Computed values

Q: What does r²SCAN+U+rVV10 give for orthorhombic caesium tetrachloroferrate(III) (CsFeCl4) (Pnma)?
A: The bulk modulus is 13 GPa.

Q: What does r2SCAN meta-GGA give for RbK3(NO3)4 (R32)?
A: The mean electron mass is 2.20 m_e.